| Formula | Space group | System | Method | Remark | Long-time d-shell moment in the paramagnet (maximum over sites) [Bohr magnetons] | Maximum instantaneous local moment of a d shell [Bohr magnetons] |
|---|---|---|---|---|---|---|
| calcium manganese tungsten oxide (CaMnWO$_6$) | P312 | - | PBEsol+DMFT | - | 2.953 | 3.155 |
| L12 FePt$_3$ | Pm$\bar{3}$m | +1.6% strain along [111], no Poisson relaxation | PBEsol+DMFT | not the ground state | 2.950 | 3.081 |